Calculated properties

rev-vdW-DF2 run on ordered Cd0.5Zn0.5Se in #31, (100) surface, 8.2 Å film finished: E_vac − E_CBM = 4.33 eV